Calculated properties

compound & system & method & net Bader charge of the reacting O atom at the saddle point [e] & net Bader charge of the reacting H atom at the saddle point [e] & net Bader charge of the reacting Si atom at the saddle point [e] & net Bader charge of the reacting Cl atom at the saddle point [e] & net Bader charge of the reacting N atom at the saddle point [e] \\
\hline
SiO$_2$(101) surface (α-cristobalite) bearing 4.9 OH/nm² as single silanols & reaction O-H* + SiMe3Cl + pyridine → O-SiMe3* + pyridine·HCl (first ligand exchange), 1.63 nm² cell & r²SCAN+rVV10 & -1.59 & 0.56 & 2.95 & -0.78 & -1.36 \\